DFT results

r²SCAN predicts that CuZn2Ga8 (P4/mmm) (remark: elastically unstable) has a density of 6.81 g/cm³. r²SCAN predicts that Cr2B3 (Cmcm) has a density of 5.69 g/cm³. As measured, Cr2B3 (Cmcm) has a density of 5.6 g/cm³ (theoretical density). r²SCAN gives PuPd₂Si₂ (I4/mmm, no. 139) a density of 9.87 g/cm³. r²SCAN predicts that Ca2NiPt4Si3 (P-4m2) (remark: elastically unstable) has a density of 9.70 g/cm³. r2SCAN+rVV10 predicts that Co₂TiSe₃ (P2₁/m, no. 11) has a density of 5.71 g/cm³. r2SCAN+U predicts that ZrTiF6 (R-3m) has a density of 2.98 g/cm³. r2SCAN+rVV10 predicts that Ge₄TeSe₃ (Pmn2₁, no. 31) has a density of 5.62 g/cm³. r²SCAN predicts that BaAgGaGe2 (I-4m2) has a density of 6.68 g/cm³. r²SCAN predicts that LaRhAuSn2 (P4/nmm) has a density of 9.75 g/cm³. r²SCAN predicts that sodium thallide (Cmcm, no. 63) (remark: elastically unstable) has a density of 6.41 g/cm³. r²SCAN gives CuAs₃O₈ (C2/m, no. 12) a density of 4.37 g/cm³. r²SCAN gives CaHfSiO₅ (C2/c, no. 15) a density of 5.35 g/cm³. r²SCAN predicts that V₄Fe₅Zn (P4/mmm, no. 123) has a density of 7.25 g/cm³. r²SCAN predicts that RhSbO₄ (I4₁md, no. 109) has a density of 7.15 g/cm³. r²SCAN gives Fe₃Pt₂ (I4/mmm, no. 139) a density of 13.6 g/cm³. r2SCAN+rVV10 predicts that Pd2AuF11 (Ibam) (remark: elastically unstable) has a density of 4.74 g/cm³.